formula; symmetry; theory; computed total gap width in the non-metallic spin channel [eV]
orthorhombic ZnBaF5; Immm; r²SCAN; 7.10